1. Sr2Pd4CuGe3 (C222, no. 21): DFT-r2SCAN D(E) averaged from about 0.4 eV below to about 0.4 eV above E_F 0.496 states/eV per atom
2. In6GaBi (P4/mmm, no. 123), Sn incorporated on the In sublattice (next to 4 Ga and 8 In), 1 in 24: DFT-r2SCAN D(E) averaged from about 0.4 eV below to about 0.4 eV above E_F 0.448 states/eV per atom
3. CaNi2SiAs (I4mm, no. 107), neutral As self-interstitial, 25-atom cell: DFT-HSE06 D(E) averaged from about 0.4 eV below to about 0.4 eV above E_F 0.313 states/eV per atom
4. Ti5C3Si2 MAX phase: mBEEF D(E) averaged from about 0.4 eV below to about 0.4 eV above E_F 0.327 states/eV per atom